Computed values

Within PBEsol on HSE06 geometries, Sb on N's site in β-Si3N4 [P63/m] (charge +1, spin 1/2, on the N site with 3 Si at a mean 1.74 Å, about Cs symmetry) (remark: this charge is never the stable one) is found to have a sum of N atomic spin populations of 0.45 electrons, a sum of Sb atomic spin populations of 0.32 electrons and a sum of Si atomic spin populations of 0.23 electrons.
An oxygen divacancy (v<sub>O</sub>–v<sub>O</sub>) in Si<sub>2</sub>N<sub>2</sub>O [No. 36] (q = +1, S = 1/2, approximate Cs symmetry) was studied in DD-PBE0 on HSE06 geometries (remark: this charge is never the stable one), where its sum of N atomic spin populations equals 0.34 electrons, its sum of O atomic spin populations equals 0.02 electrons and its sum of Si atomic spin populations equals 0.63 electrons.
N on O's site next to a vacancy of O in wurtzite ZnO [P63mc] (charge +2, spin 1/2, about Cs symmetry) was studied in DD-PBE0 on HSE06 geometries, where its sum of N atomic spin populations equals 0.68 electrons, its sum of O atomic spin populations equals 0.19 electrons and its sum of Zn atomic spin populations equals 0.13 electrons.
Within r2SCAN on HSE06 geometries, tin replacing silicon adjacent to nitrogen replacing oxygen (Sn<sub>Si</sub>–N<sub>O</sub>) in low quartz (SiO<sub>2</sub>) (defect charge 0, electron spin 1/2, point symmetry ~C1) is found to have a sum of N atomic spin populations of 0.90 electrons, a sum of O atomic spin populations of 0.09 electrons, a sum of Si atomic spin populations of 0.00 electrons and a sum of Sn atomic spin populations of 0.00 electrons.